DFT results

crystal; space group; functional; r²SCAN energy gap with spin-orbit interaction [eV]; experimental value
C₁₀H₁₁N₃O; Cc, monoclinic; r2SCAN + spin-orbit coupling; 2.60; -
AlNaH₃; Imm2, orthorhombic; r2SCAN + spin-orbit coupling; 2.69; -
Rb2TlNpO6; I4/mmm; r2SCAN + spin-orbit coupling; 0.95; -
SrGeSeO₆; P312, trigonal; r2SCAN + spin-orbit coupling; 3.53; -
K2Pb(SO4)2; R-3m; r2SCAN + spin-orbit coupling; 4.42; -
PdN₂O₂; R3̄m, rhombohedral; r2SCAN + spin-orbit coupling; 1.63; -
C4H10CaN8O6; P-1; r2SCAN + spin-orbit coupling; 1.97; -
BaSrCl2F2; P4mm; r2SCAN + spin-orbit coupling; 5.95; -
Ga₂S₃; P2₁/c, monoclinic; r2SCAN + spin-orbit coupling; 2.80; Ga2S3 (Cc): band gap 2.8 eV
PbNaBr₂Cl; Cmcm, orthorhombic; r2SCAN + spin-orbit coupling; 3.12; -
Rb₂Sb₂OF₁₀; P2₁/c, monoclinic; r2SCAN + spin-orbit coupling; 5.01; -
C₁₈H₁₂ClN₂O₂Rh; P1̄, triclinic; r2SCAN + spin-orbit coupling; 2.12; -